DFT results

Formula  Method  Remark  log10(k_1/s⁻¹), forward step, T = 200 °C  log10(k_1/s⁻¹), forward step, T = 300 °C  log10(k_1/s⁻¹), forward step, T = 400 °C  log10 of the site-normalized backward rate constant in s⁻¹ at unit coverages, 300 °C
RuO(CH2CHCHCH2)* → Ru(CH2CHCHCH2)* + O* on Ru(0001)  harmonic transition-state theory on RPBE//rev-vdW-DF2  -  10.2  10.7  11.0  7.9
breakdown of CCC(C)O already adsorbed on molybdenum (110) into CCO* and C2*  harmonic transition-state theory on r2SCAN+rVV10//rev-vdW-DF2  the same calculation in rev-vdW-DF2 missed its lab check on barriers  7.9  9.0  9.8  0.6